Calculated properties

At the DFT-r2SCAN level, hydrogen hopping between interstitial positions in IrAl in Pm-3m, no. 221 (at the highest-energy saddle point for 3D diffusion, H coordinated by 1 Ir and 2 Al) (remark: the real crystal is probably full of vacancies, unlike this ideal one) shows a shortest hydrogen-iridium distance of 1.64 Å, a shortest hydrogen-aluminum distance of 1.77 Å, a H offset from the nearest ideal Ir position of 1.58 Å and a H jump distance of 2.12 Å.